Computed values

Task: estimate the HSE06 ΔSCF on r2SCAN+rVV10 geometries result for an N atom (in C16H41HfN4; bonded to 2 C and Hf; N-C 1.46 to 1.47 Å, N-Hf 2.03 Å) of reacted Hf(NEt2)4 (turned into C16H41HfN4 (with H from the slab, on O)) on ZrO2(-111) (monoclinic, hydroxylated, bridging OH at 4.5 nm⁻²) (θ = 0.56 nm⁻²) (remark: its lab check passed, but had no case like this; other products may be lower).
Answer: BE(N 1s) relative to E_vac of the surface prior to adsorption (single-line experimental calibration) 402.30 eV

Q: What does HSE06 ΔSCF on r2SCAN+rVV10 geometries give for an N atom (in C16H40N4Ta; bonded to 2 C and Ta; one of 2 alike) of reacted Ta(NtBu)(NEt2)3 (turned into C16H40N4Ta (with H from the slab, on O)) on hydroxylated monoclinic HfO2(-111) surface (2.3 terminal OH/nm², 2.3 bridging OH/nm²) (θ = 0.57 nm⁻²) (remark: its lab check passed, but had no case like this; other products may be lower)?
A: The BE(N 1s) relative to E_vac of the surface prior to adsorption (single-line experimental calibration) is 402.62 eV.

Task: estimate the HSE06 ΔSCF on r2SCAN+rVV10 geometries result for an N atom (in C2H7NSi; bonded to 2 C and Si; accepting an H bond from O) of the adsorbed product of the step O-H* + O-SiH(NMe2)2* → (O)2SiH(NMe2)* + HNMe2 (earlier: SiH(NMe2)3 binds at O-H and loses NMe2 as HNMe2) on amorphous InGaZnO4 surface at a coverage of 6.9 OH per nm² (θ = 0.86 nm⁻²) (remark: its lab check passed, but had no case like this; one small patch, and a learned potential made the glass; the surface is metastable, as it has a lower form; the product may have lower forms).
Answer: BE(N 1s) relative to E_vac of the surface prior to adsorption (single-line experimental calibration) 403.14 eV

Q: What does r2SCAN ΔSCF on r2SCAN+rVV10 geometries give for an N atom (in C6H18N3Sn; bonded to 2 C and Sn; one of 2 alike) of reacted Sn(NMe2)4 (split into C6H18N3Sn (on Ge and Si) and C2H6N (on Si)) on bare Si0.5Ge0.5(100), with buckled dimers (p(2×2)) (coverage 0.82 per nm²) (remark: its lab check passed, but had no case like this; one random arrangement of the alloy; other products may be lower)?
A: The BE(N 1s) relative to E_vac of the surface prior to adsorption (single-line experimental calibration) is 403.13 eV.

Q: What does PBEsol ΔSCF on r2SCAN+rVV10 geometries give for an N atom (in C6H18N3Sn; bonded to 2 C and Sn; one of 3 alike) of the adsorbed product of the step Ge-H* + Sn(NMe2)4 → Ge-Sn(NMe2)3* + HNMe2 on Ge(100)-(2×1) with two H atoms per dimer, one at each end (θ = 0.78 nm⁻²) (remark: its lab check passed, but had no case like this; the product may have lower forms)?
A: The BE(N 1s) relative to E_vac of the surface prior to adsorption (single-line experimental calibration) is 402.32 eV.

Q: What does r2SCAN ΔSCF on r2SCAN+rVV10 geometries give for an N atom (bonded to 2 C, and to Al of the surface) of intact adsorbed pyridine on (0001)-oriented AlN with three-quarters of a monolayer of fluorine atoms, referenced to the topmost aluminum layer (θ = 1.00 nm⁻²) (remark: its lab check passed, but had no case like this; the slab has an unscreened polarization field; the slab's own field lowers the top's lines by roughly 0.55 eV against the substrate's; a bond of the surface opens)?
A: The BE(N 1s) relative to E_vac of the surface prior to adsorption (single-line experimental calibration) is 405.87 eV, the N 1s binding energy shift relative to the substrate peak is 2.54 eV and the N 1s core-level shift excluding final-state screening, relative to the same line of the substrate is 1.90 eV.

Task: estimate the r2SCAN ΔSCF on r2SCAN+rVV10 geometries result for an N atom (in C6H18N3Sn; bonded to 2 C and Sn, and to In of the surface; one of 2 alike) of reacted Sn(NMe2)4 (split into C6H18N3Sn (on In) and C2H6N (on P)) on bare InP(110) (coverage 0.68 per nm²) (remark: its lab check passed, but had no case like this; other products may be lower).
Answer: BE(N 1s) relative to E_vac of the surface prior to adsorption (single-line experimental calibration) 402.97 eV

Q: What does PBEsol ΔSCF on HSE06 geometries give for an added N atom (bonded to 2 In at 2.05 to 2.08 Å and 2 Hf at 2.08 to 2.16 Å; 0.2 Å into the amorphous In2O3 from the interface) at an O vacancy with 2 N in place of 2 O beside it (charge +5; spin moment 1 μB; 0.7 Å into the amorphous In2O3 from the interface) in a stack of HfO2 on In2O3 (both amorphous) (remark: atoms' shifts narrowly missed their lab check; one small model of the interface; the mean of any spin-split line; includes a wider rearrangement of the stack; an unsure alignment; atoms move off their sites; the defect has rebonded away from its first site)?
A: The N 1s core-electron binding energy (CEBE) relative to Ev of amorphous In2O3, after one-point calibration to experiment is 394.74 eV.

Q: What does HSE06 ΔSCF on r2SCAN+rVV10 geometries give for an N atom (in C8H25HfN4; bonded to H, 2 C and Hf) of reacted Hf(NMe2)4 (split into C6H18HfN3 (on O) and C2H7N (with H from the slab, with no bond to the surface)) on OH/H-terminated GaN(10-10) (one OH on each top-layer Ga, one H on each top-layer N) (θ = 1.01 nm⁻²) (remark: its lab check passed, but had no case like this; other products may be lower)?
A: The BE(N 1s) relative to E_vac of the surface prior to adsorption (single-line experimental calibration) is 404.56 eV and the N 1s binding energy shift relative to the substrate peak is 2.24 eV.

Q: What does PBEsol ΔSCF on r2SCAN+rVV10 geometries give for an N atom (in C2H8NSi; bonded to H, C and Si; accepting an H bond from O) of the adsorbed product of the step O-SiH2(NEt2)* → O-SiH2(NHEt)* + CH2=CH2 (earlier: SiH2(NEt2)2 binds at O-H and loses NEt2 as HNEt2) on amorphous SiO2 with 4.1 OH per nm² (coverage 0.69 per nm²) (remark: its lab check passed, but had no case like this; one small patch, and a learned potential made the glass; the surface is metastable, as it has a lower form; the product may have lower forms)?
A: The BE(N 1s) relative to E_vac of the surface prior to adsorption (single-line experimental calibration) is 404.55 eV.

Q: What does RPBE ΔSCF on r2SCAN+rVV10 geometries give for a surface N atom (bonded to 5 Ti, and to Al of the adsorbate; 0.1 Å below the adsorbate-free surface's top heavy atom) beside the adsorbed product of the step AlMe2* → AlMe* + Me* (earlier: AlMe3 monomer dissociates at its bond to Me) on bare TiN(100) (coverage 0.86 per nm²) (remark: its lab check passed, but had no case like this; the program warned about the relaxation's electronic state; the product may have lower forms)?
A: The N 1s binding energy (referenced to the Fermi level, calibrated to one measured line) is 397.12 eV and the N 1s binding energy shift relative to the substrate peak is -0.10 eV.

Q: What does r2SCAN ΔSCF on r2SCAN+rVV10 geometries give for an N atom (bonded to 2 C and Zr, and to Ga of the surface) of intact adsorbed ZrCp(NMe2)3 on pristine GaAs(110) (θ = 0.74 nm⁻²) (remark: its lab check passed, but had no case like this)?
A: The BE(N 1s) relative to E_vac of the surface prior to adsorption (single-line experimental calibration) is 403.23 eV.

Task: estimate the LAK ΔSCF on r2SCAN geometries result for an added N atom (bonded to 2 W at 1.94 to 2.08 Å and 1 Hf at 2.14 Å; 1.3 Å outside the electrode's outer plane that the polarization points away from) at N on O's site (1.3 Å outside the electrode's outer plane that the polarization points away from) in a stack of W(001)/Hf0.5Zr0.5O2 (orthorhombic)/W(001) + 6.0 O/nm² (remark: atoms' shifts narrowly missed their lab check; one small model of the interface; the stack has a lower, rebuilt form; the oxide's binding energies are probably too high).
Answer: N 1s BE (vs. EF, calibrated to one measured line) 395.92 eV

Task: estimate the PBEsol ΔSCF on r2SCAN+rVV10 geometries result for an N atom (in C12H31MoN4; bonded to 2 C and Mo; accepting an H bond from O) of reacted Mo(NtBu)2(NMe2)2 (turned into C12H31MoN4 (with H from the slab, on O)) on (2×1)-reconstructed Si(100) surface with one Si–OH and one Si–H per dimer, all Si–OH on the same side of the row (θ = 0.42 nm⁻²) (remark: its lab check passed, but had no case like this; the surface is metastable, as it has a lower form; other products may be lower).
Answer: BE(N 1s) relative to E_vac of the surface prior to adsorption (single-line experimental calibration) 402.49 eV

Task: estimate the RPBE ΔSCF on r2SCAN+rVV10 geometries result for an N atom (in C2H6N; bonded to 2 C, and to 2 Cu of the surface) of the adsorbed product of the step SiMe3(NMe2) → SiMe3* + NMe2* on Cu(110) (clean surface) (θ = 0.93 nm⁻²) (remark: its lab check passed, but had no case like this; the product may have lower forms).
Answer: N 1s binding energy (referenced to the Fermi level, calibrated to one measured line) 397.76 eV

Q: What does RPBE ΔSCF on r2SCAN+rVV10 geometries give for an N atom (bonded to 2 H and N, and to Al of the surface) of intact adsorbed N2H4 on Al(111) (clean surface) (θ = 0.91 nm⁻²) (remark: its lab check passed, but had no case like this)?
A: The N 1s binding energy (referenced to the Fermi level, calibrated to one measured line) is 401.16 eV.